Relaxed structures from a DFT study of Ru on Sb's site in BiSbTe3 (P2/m)

They can include metastable forms and reference structures, such as a clean host or a free molecule. Learned potentials proposed many of the starting structures, and made any amorphous part.

A periodic cell (Bi10RuSb9Te30, net moment 1 μB), relaxed in HSE06:
50
Lattice="-7.5259 8.6777 0.0044 5.0161 4.3389 10.3884 2.5098 8.6777 -10.3928" pbc="T T T"
Sb 1.292 10.881 -8.457
Bi -2.55 13.021 -8.461
Te 0.116 13.051 -6.789
Te 0.067 8.685 -6.737
Te 3.706 10.853 -6.677
Te -3.875 15.201 -6.685
Te -1.185 6.515 -3.755
Te -5.104 13.047 -3.682
Te -1.202 15.166 -3.745
Te 2.276 8.931 -3.384
Te -0.913 10.849 -3.42
Te 2.291 12.742 -3.37
Bi -2.497 8.675 -2.056
Sb 1.234 6.541 -1.997
Sb -6.281 10.842 -2.038
Bi -2.479 13.004 -2.032
Bi 5.029 12.973 -2.047
Sb 1.23 15.121 -2.007
Bi -2.531 17.345 -2.032
Ru 1.245 10.842 -1.793
Te 0.134 8.903 -0.209
Te 3.504 10.841 -0.21
Te 0.128 12.77 -0.2
Te -0.009 4.31 -0.022
Te -3.771 6.503 -0.018
Te 3.742 6.506 0.006
Te -3.78 10.831 -0.018
Te 3.761 15.198 -0.011
Te 0.008 17.355 -0.005
Sb -1.214 10.853 1.922
Bi 2.497 4.356 1.998
Sb -1.248 6.499 2.021
Bi -5.029 8.712 1.993
Bi 2.503 8.682 1.952
Sb 6.314 10.903 2.02
Bi 2.51 13.009 1.976
Sb -1.241 15.215 2.01
Te 5.127 8.621 3.634
Te -2.408 8.66 3.627
Te -2.402 12.99 3.619
Te 1.201 6.514 3.695
Te 1.197 10.844 3.679
Te 1.194 15.179 3.67
Te 3.79 6.494 6.625
Te -0.101 8.649 6.712
Te -3.727 10.825 6.659
Te -0.088 13.031 6.683
Bi 2.523 8.663 8.337
Sb -1.253 10.813 8.385
Te -2.503 13.002 10.386

A periodic cell (Bi10RuSb9Te30, charge -1), relaxed in HSE06:
50
Lattice="-7.5259 8.6777 0.0044 5.0161 4.3389 10.3884 2.5098 8.6777 -10.3928" pbc="T T T"
Sb 1.295 10.881 -8.472
Bi -2.554 13.034 -8.45
Te 0.121 13.049 -6.8
Te 0.069 8.674 -6.742
Te 3.716 10.859 -6.681
Te -3.881 15.205 -6.688
Te -1.171 6.528 -3.735
Te -5.077 13.041 -3.683
Te -1.211 15.151 -3.738
Te 2.274 8.941 -3.363
Te -0.883 10.843 -3.391
Te 2.273 12.73 -3.359
Sb 1.273 6.56 -1.991
Bi -2.477 8.688 -2.038
Sb -6.272 10.851 -2.044
Bi -2.454 12.992 -2.011
Bi 4.999 12.978 -2.041
Sb 1.244 15.099 -2.009
Bi -2.542 17.335 -2.03
Ru 1.25 10.839 -1.752
Te 0.136 8.902 -0.188
Te 3.518 10.842 -0.175
Te 0.134 12.765 -0.182
Te -0.013 4.302 -0.002
Te -3.772 6.494 -0.006
Te 3.753 6.518 0.021
Te -3.781 10.834 -0.011
Te 3.763 15.195 -0.009
Te 0.003 17.38 0.016
Te 0.008 21.682 0
Sb -1.198 10.856 1.917
Bi 2.501 4.364 2.005
Sb -1.248 6.501 2.006
Bi -5.024 8.708 2.001
Bi 2.504 8.685 1.964
Sb 6.31 10.889 1.977
Bi 2.526 13.012 1.983
Sb -1.227 15.22 2.032
Te -2.41 8.633 3.635
Te 5.135 8.636 3.633
Te -2.401 13.019 3.63
Te 1.189 6.507 3.701
Te 1.198 10.853 3.683
Te 1.204 15.186 3.689
Te 3.783 6.497 6.63
Te -0.084 8.651 6.71
Te -3.738 10.823 6.666
Te -0.086 13.039 6.693
Bi 2.537 8.673 8.339
Sb -1.259 10.807 8.387

A periodic cell (Bi10RuSb9Te30, charge +3), relaxed in HSE06:
50
Lattice="-7.5259 8.6777 0.0044 5.0161 4.3389 10.3884 2.5098 8.6777 -10.3928" pbc="T T T"
Te -4.999 17.327 -10.362
Bi -2.511 13.026 -8.432
Sb 1.3 10.908 -8.321
Te 0.145 13.09 -6.718
Te 0.073 8.717 -6.607
Te 3.714 10.869 -6.584
Te -3.835 15.208 -6.601
Te -1.161 6.513 -3.761
Te -5.132 13.025 -3.692
Te -1.168 15.226 -3.717
Te -0.933 10.884 -3.467
Te 2.251 8.97 -3.388
Te 2.322 12.782 -3.366
Bi -2.477 8.706 -2.081
Bi -2.502 13.022 -2.068
Bi 5.057 12.986 -2.05
Sb 1.217 6.504 -1.988
Sb -6.288 10.797 -2.032
Bi -2.53 17.388 -2.044
Sb 1.232 15.174 -1.938
Ru 1.247 10.905 -1.846
Te 0.166 8.949 -0.269
Te 3.454 10.882 -0.255
Te 0.165 12.792 -0.246
Te -0.001 4.349 -0.016
Te -3.768 6.518 0.001
Te 3.749 6.512 0.01
Te -3.761 10.84 -0.029
Te 3.759 15.208 0.026
Te 0.048 17.323 -0.037
Bi 2.524 8.707 1.94
Sb -1.197 10.85 1.949
Bi 2.508 4.385 2.013
Sb -1.206 6.507 2.043
Bi -5.046 8.723 2.006
Bi 2.501 13.006 2.029
Sb -1.235 15.225 2.077
Sb 6.329 10.943 2.204
Te -2.364 8.726 3.616
Te -2.376 12.967 3.646
Te 1.24 6.547 3.711
Te 5.107 8.611 3.718
Te 1.181 10.814 3.711
Te 1.18 15.179 3.721
Te 3.8 6.496 6.6
Te -3.716 10.859 6.651
Te -0.08 13.036 6.68
Te -0.116 8.631 6.758
Bi 2.531 8.665 8.336
Sb -1.242 10.848 8.419

A periodic cell (Bi10RuSb9Te30, charge +1), relaxed in HSE06:
50
Lattice="-7.5259 8.6777 0.0044 5.0161 4.3389 10.3884 2.5098 8.6777 -10.3928" pbc="T T T"
Sb 1.286 10.898 -8.404
Bi -2.552 13.012 -8.448
Te 0.07 8.703 -6.65
Te 0.113 13.045 -6.734
Te 3.692 10.847 -6.63
Te -3.859 15.186 -6.635
Te -1.191 6.514 -3.784
Te -1.17 15.188 -3.752
Te -5.106 13.056 -3.697
Te 2.268 8.938 -3.387
Te -0.938 10.854 -3.435
Te 2.308 12.758 -3.378
Bi -2.499 8.669 -2.065
Bi -2.482 13.022 -2.06
Bi 5.04 12.972 -2.05
Sb 1.209 6.533 -2.008
Sb -6.279 10.833 -2.023
Sb 1.244 15.129 -2.006
Bi -2.513 17.364 -2.032
Ru 1.242 10.847 -1.864
Te 0.142 8.916 -0.253
Te 3.461 10.846 -0.264
Te 0.146 12.767 -0.217
Te -0.011 4.298 -0.005
Te -3.777 6.505 -0.002
Te 3.718 6.494 0.003
Te -7.512 8.67 0.008
Te -3.773 10.829 -0.009
Te 3.759 15.201 0.005
Te 0.006 17.351 0.022
Bi 2.499 8.699 1.931
Sb -1.215 10.855 1.908
Bi 2.501 4.36 2.024
Bi -5.049 8.712 2.014
Bi 2.503 12.995 2.006
Sb -1.255 15.216 1.992
Sb -1.252 6.499 2.072
Sb 6.319 10.914 2.125
Te -2.407 8.672 3.638
Te -2.392 12.975 3.62
Te 1.22 6.536 3.703
Te 5.12 8.613 3.659
Te 1.185 10.83 3.694
Te 1.163 15.159 3.66
Te 3.801 6.499 6.624
Te -0.101 8.651 6.711
Te -3.724 10.835 6.65
Te -0.093 13.025 6.681
Bi 2.524 8.658 8.337
Sb -1.245 10.823 8.39

A periodic cell (Bi10RuSb9Te30, charge +2, net moment 3 μB), relaxed in DD-RSH-CAM:
50
Lattice="-7.5259 8.6777 0.0044 5.0161 4.3389 10.3884 2.5098 8.6777 -10.3928" pbc="T T T"
Sb 1.282 10.868 -8.416
Bi -2.524 13.016 -8.429
Te 0.07 8.704 -6.673
Te 0.119 13.054 -6.747
Te 3.699 10.857 -6.636
Te -3.855 15.192 -6.62
Te -1.179 6.52 -3.785
Te -1.202 15.182 -3.761
Te -5.105 13.029 -3.705
Te -0.908 10.852 -3.474
Te 2.26 8.955 -3.438
Te 2.29 12.746 -3.422
Bi -2.511 8.676 -2.067
Bi 5.03 12.977 -2.074
Bi -2.517 17.356 -2.06
Sb 1.221 6.526 -2.017
Sb -6.292 10.816 -2.045
Bi -2.497 13.014 -2.039
Sb 1.25 15.13 -2.002
Ru 1.237 10.842 -1.782
Te 0.127 8.901 -0.223
Te 3.493 10.859 -0.223
Te 0.136 12.788 -0.195
Te -0.005 4.348 -0.037
Te -3.762 6.507 -0.026
Te 3.755 6.512 -0.007
Te -3.774 10.831 -0.02
Te 3.753 15.192 -0.011
Te 0.002 17.355 -0.023
Te -0.002 21.672 0
Bi 2.489 4.364 2.003
Sb -1.244 6.494 2.031
Bi -5.036 8.71 2.017
Bi 2.492 8.693 2.004
Sb -1.234 10.85 1.977
Bi 2.496 13 2.032
Sb -1.26 15.225 2.034
Sb 6.33 10.897 2.085
Te 1.215 6.517 3.737
Te 5.102 8.622 3.701
Te -2.405 8.674 3.664
Te -2.406 12.98 3.663
Te 1.19 15.181 3.715
Te 1.192 10.825 3.752
Te 3.795 6.494 6.578
Te -3.716 10.838 6.616
Te -0.098 8.65 6.683
Te -0.088 13.034 6.654
Bi 2.515 8.657 8.314
Sb -1.252 10.81 8.377

A periodic cell (Bi10RuSb9Te30, charge +1, net moment 2 μB), relaxed in DD-RSH-CAM:
50
Lattice="-7.5259 8.6777 0.0044 5.0161 4.3389 10.3884 2.5098 8.6777 -10.3928" pbc="T T T"
Sb 1.292 10.876 -8.409
Bi -2.529 13.024 -8.436
Te 0.071 8.701 -6.678
Te 0.119 13.043 -6.736
Te 3.716 10.853 -6.627
Te -3.844 15.196 -6.626
Te -1.176 6.509 -3.785
Te -1.199 15.192 -3.763
Te -5.096 13.028 -3.722
Te -0.903 10.851 -3.466
Te 2.261 8.936 -3.433
Te 2.284 12.751 -3.412
Bi -2.49 8.672 -2.079
Bi -2.476 13.016 -2.058
Bi 5.019 12.975 -2.057
Sb 1.237 6.528 -2.002
Sb -6.274 10.829 -2.048
Sb 1.249 15.136 -1.995
Bi -2.533 17.353 -2.044
Ru 1.24 10.841 -1.796
Te 0.136 8.891 -0.224
Te 3.49 10.851 -0.201
Te 0.143 12.792 -0.202
Te 0.001 4.327 -0.022
Te -3.759 6.508 -0.017
Te 3.755 6.502 -0.001
Te -3.767 10.83 -0.023
Te 3.765 15.196 -0.002
Te 0.003 17.356 -0.003
Te 0.004 21.679 0.004
Bi 2.502 4.353 2.014
Sb -1.233 6.489 2.04
Bi -5.026 8.712 2.012
Bi 2.51 8.688 1.978
Sb -1.218 10.851 1.964
Bi 2.503 13.007 2.014
Sb -1.245 15.22 2.037
Sb 6.336 10.903 2.069
Te 1.22 6.511 3.737
Te 5.117 8.625 3.691
Te -2.399 8.664 3.663
Te 1.205 10.828 3.731
Te -2.395 12.983 3.666
Te 1.192 15.184 3.713
Te 3.785 6.486 6.592
Te -3.73 10.834 6.627
Te -0.09 8.665 6.686
Te -0.087 13.031 6.652
Bi 2.521 8.658 8.321
Sb -1.253 10.82 8.381

A periodic cell (Bi10RuSb9Te30, net moment 1 μB), relaxed in DD-RSH-CAM:
50
Lattice="-7.5259 8.6777 0.0044 5.0161 4.3389 10.3884 2.5098 8.6777 -10.3928" pbc="T T T"
Sb 1.288 10.876 -8.45
Bi -2.544 13.022 -8.441
Te 0.114 13.043 -6.763
Te 0.066 8.686 -6.714
Te -3.867 15.2 -6.652
Te 3.707 10.853 -6.648
Te -1.19 6.515 -3.785
Te -1.208 15.167 -3.777
Te -5.1 13.048 -3.711
Te 2.273 8.932 -3.41
Te -0.911 10.851 -3.442
Te 2.289 12.743 -3.391
Bi -2.501 8.671 -2.065
Bi 5.03 12.976 -2.058
Sb 1.234 6.541 -2.002
Sb -6.282 10.845 -2.044
Bi -2.483 13.01 -2.042
Sb 1.23 15.125 -2.011
Bi -2.53 17.346 -2.044
Ru 1.241 10.843 -1.799
Te 0.124 8.893 -0.207
Te 3.513 10.842 -0.209
Te 0.123 12.782 -0.195
Te -0.009 4.315 -0.025
Te -3.766 6.506 -0.021
Te 3.746 6.505 0.005
Te -3.78 10.832 -0.022
Te 3.761 15.198 -0.015
Te 0.002 17.353 -0.006
Sb -1.217 10.851 1.929
Bi 2.497 4.353 2.011
Sb -1.245 6.496 2.023
Bi -5.025 8.71 2.009
Bi 2.507 8.683 1.969
Sb 6.313 10.897 2.025
Bi 2.511 13.009 1.981
Sb -1.243 15.211 2.014
Te -2.404 12.988 3.647
Te 1.208 6.513 3.724
Te 5.124 8.623 3.662
Te -2.406 8.656 3.654
Te 1.203 10.845 3.707
Te 1.201 15.179 3.695
Te 3.786 6.494 6.593
Te -3.727 10.826 6.628
Te -0.099 8.654 6.683
Te -0.09 13.034 6.66
Bi 2.52 8.663 8.322
Sb -1.255 10.814 8.377
Te -2.504 12.999 10.383

A periodic cell (Bi10RuSb9Te30, charge -1), relaxed in DD-RSH-CAM:
50
Lattice="-7.5259 8.6777 0.0044 5.0161 4.3389 10.3884 2.5098 8.6777 -10.3928" pbc="T T T"
Sb 1.291 10.877 -8.463
Bi -2.547 13.035 -8.429
Te 0.121 13.041 -6.774
Te 0.072 8.678 -6.718
Te -3.874 15.204 -6.655
Te 3.715 10.858 -6.649
Te -1.175 6.528 -3.767
Te -1.217 15.155 -3.771
Te -5.076 13.045 -3.709
Te 2.268 8.944 -3.387
Te -0.883 10.843 -3.415
Te 2.27 12.728 -3.38
Bi 4.999 12.979 -2.052
Sb 1.27 6.562 -1.996
Bi -2.479 8.686 -2.049
Sb -6.274 10.853 -2.049
Bi -2.457 12.995 -2.022
Sb 1.241 15.102 -2.014
Bi -2.543 17.339 -2.041
Ru 1.249 10.84 -1.76
Te 0.131 8.896 -0.187
Te 3.526 10.843 -0.173
Te 0.133 12.775 -0.179
Te -0.012 4.309 -0.006
Te -3.768 6.497 -0.008
Te 3.757 6.516 0.02
Te -3.779 10.835 -0.013
Te 3.762 15.195 -0.012
Te -0.001 17.373 0.012
Sb -1.199 10.853 1.923
Bi 2.502 4.361 2.019
Sb -1.243 6.5 2.004
Bi -5.023 8.706 2.017
Bi 2.507 8.686 1.98
Sb 6.305 10.885 1.981
Bi 2.524 13.012 1.992
Sb -1.225 15.214 2.033
Te 1.195 6.506 3.731
Te -2.405 8.634 3.658
Te 5.133 8.639 3.659
Te 1.204 10.852 3.715
Te -2.399 13.012 3.657
Te 1.21 15.186 3.717
Te 3.779 6.497 6.597
Te -3.739 10.824 6.634
Te -0.087 8.653 6.683
Te -0.087 13.041 6.67
Bi 2.533 8.672 8.324
Sb -1.261 10.811 8.38
Te -2.501 13.003 10.389

A periodic cell (Bi10RuSb9Te30, charge +3), relaxed in DD-RSH-CAM:
50
Lattice="-7.5259 8.6777 0.0044 5.0161 4.3389 10.3884 2.5098 8.6777 -10.3928" pbc="T T T"
Te -5.002 17.326 -10.365
Bi -2.511 13.031 -8.409
Sb 1.296 10.904 -8.311
Te 0.138 13.079 -6.692
Te 0.066 8.717 -6.579
Te -3.833 15.206 -6.56
Te 3.714 10.866 -6.544
Te -1.163 6.515 -3.794
Te -1.17 15.234 -3.752
Te -5.126 13.025 -3.714
Te -0.924 10.887 -3.498
Te 2.249 8.969 -3.409
Te 2.315 12.786 -3.386
Bi -2.471 8.712 -2.091
Bi -2.494 13.022 -2.081
Bi 5.051 12.989 -2.061
Bi -2.528 17.387 -2.054
Sb 1.216 6.506 -1.994
Sb -6.292 10.798 -2.038
Ru 1.253 10.902 -1.861
Sb 1.235 15.177 -1.948
Te 0.163 8.947 -0.27
Te 3.461 10.888 -0.258
Te 0.166 12.795 -0.246
Te -0.003 4.345 -0.016
Te -3.763 6.52 0.002
Te 3.75 6.509 0.008
Te -3.76 10.842 -0.031
Te 3.762 15.207 0.025
Te 0.037 17.332 -0.032
Bi 2.508 4.384 2.033
Sb -1.21 6.504 2.049
Bi -5.047 8.717 2.027
Bi 2.527 8.708 1.95
Sb -1.197 10.845 1.953
Bi 2.504 13.002 2.037
Sb -1.231 15.22 2.075
Sb 6.329 10.938 2.215
Te -2.372 8.712 3.644
Te 1.241 6.548 3.737
Te 5.105 8.61 3.735
Te 1.186 10.81 3.74
Te -2.376 12.969 3.671
Te 1.181 15.178 3.746
Te 3.798 6.499 6.567
Te -3.715 10.86 6.623
Te -0.111 8.641 6.725
Te -0.082 13.04 6.657
Bi 2.53 8.666 8.318
Sb -1.242 10.849 8.408

A periodic cell (Bi10RuSb9Te30, charge +1), relaxed in DD-RSH-CAM:
50
Lattice="-7.5259 8.6777 0.0044 5.0161 4.3389 10.3884 2.5098 8.6777 -10.3928" pbc="T T T"
Sb 1.284 10.891 -8.392
Bi -2.547 13.015 -8.425
Te 0.111 13.032 -6.703
Te 0.066 8.701 -6.621
Te 3.696 10.847 -6.595
Te -3.852 15.182 -6.595
Te -1.193 6.517 -3.811
Te -1.175 15.188 -3.783
Te -5.1 13.051 -3.734
Te -0.933 10.855 -3.463
Te 2.264 8.944 -3.411
Te 2.303 12.759 -3.401
Bi -2.496 8.672 -2.076
Bi -2.48 13.022 -2.075
Bi 5.032 12.974 -2.062
Sb 1.215 6.535 -2.018
Sb -6.279 10.835 -2.034
Sb 1.249 15.129 -2.013
Bi -2.517 17.365 -2.045
Ru 1.236 10.849 -1.874
Te 0.137 8.914 -0.258
Te 3.462 10.852 -0.268
Te 0.142 12.777 -0.216
Te -0.013 4.301 -0.003
Te -3.771 6.506 -0.002
Te 3.721 6.495 0.002
Te -7.515 8.669 0.008
Te -3.774 10.83 -0.011
Te 3.762 15.201 0.005
Te 0.001 17.354 0.025
Bi 2.502 8.704 1.94
Sb -1.217 10.852 1.916
Bi 2.5 4.359 2.04
Bi -5.048 8.709 2.033
Bi 2.506 12.992 2.011
Sb -1.255 15.211 1.993
Sb -1.252 6.493 2.077
Sb 6.323 10.905 2.136
Te -2.394 12.979 3.65
Te 1.226 6.538 3.731
Te 5.114 8.613 3.688
Te -2.411 8.663 3.666
Te 1.189 10.829 3.721
Te 1.161 15.155 3.683
Te 3.797 6.502 6.59
Te -3.725 10.837 6.619
Te -0.093 8.659 6.681
Te -0.093 13.028 6.656
Bi 2.523 8.66 8.322
Sb -1.246 10.823 8.381
